Calculated properties

TaNbAsP [Imm2], (010) surface plane, 8.5 Å film by DFT-PBE -> density of states within about 0.2 eV of the Fermi level 0.737 states/eV per atom
Ag₂GaVTe₄ [I4̄], Vac_V×, 32-atom cell by DFT (LDA) -> net spin moment of the cell 3.026 μB, largest spin moment on one atom 1.302 μB
Sn₃GeO₈ [C2/m], vanadium at the Sn position (site 1 of 2), 1 in 12 by DFT-r2SCAN -> substitution energy -2.13 eV
Cs2AuCuO2 [C2/m], (010) surface, 11.6 Å film by MACE-MPA-0 (machine-learned potential) -> surface energy 0.19 J/m²
Cu3Al [Pmmn], (100) surface, 4.2 Å film by DFT-PBE -> surface energy 1.24 J/m²
H₄MgCdO₄ [C2/m] by vdW-DF-C09 -> mean electron mass 0.35 electron masses
Ti2AuCu [P4mm], Zr substituting for Ti (next to 2 Au, 4 Cu and 8 Ti), 25% Zr by DFT-r2SCAN -> density of states within about 0.4 eV of the Fermi level 0.548 states/eV per atom
InGaPSb [Pmm2] by PBE+D3(BJ) -> volume 27.3 Å³ per atom
Ga₂PAs [R3m], V_P× (site 2 of 2), 32-atom cell, from the pure elements by SevenNet-l3i5+D3(BJ) (machine-learned potential) -> defect formation energy 2.91 eV
ScAgS₂ [R3m], (112̄0) surface plane, 3.7 Å film by DFT-PBEsol -> mean distance to the nearest neighbour 2.426 Å, distance between the film's outermost nuclei 2.306 Å, shortest distance between two atoms 2.407 Å
Ge4SSeTe2 [Pm] by DFT-r2SCAN -> calculated widest gap near the Fermi level 0.208 eV, calculated gap between filled and empty levels 0.208 eV
Nb₄AsP₃ [Cm], V_Nb× (site 2 of 4), 24-atom cell by DFT-PBE -> mean outward shift of the defect site's first shell of neighbours -0.017 Å, largest shift of a host atom 0.110 Å
AlB₃P₂Sb₂ [Cmm2], Se_P, 1 in 8 by DFT (LDA) -> density of states within about 0.4 eV of the Fermi level 0.124 states/eV per atom
LaSi₂TaO₈ [I4̄m2] by MACE-MPA-0 (machine-learned potential) -> volume 12.1 Å³ per atom
romarchite (SnO), N_O, under +1.2% of biaxial strain in the (001) plane, 6.25% N by PBE+D3(BJ) -> lattice constant a 3.883 Å, lattice constant c 4.701 Å, mean distance from the doped site to its 4 nearest neighbours 2.189 Å, change in volume per atom -0.377 %
rock-salt TiN, (001) surface plane, 6.4 Å film by LDA (VWN) -> density of states within about 0.2 eV of the Fermi level 0.404 states/eV per atom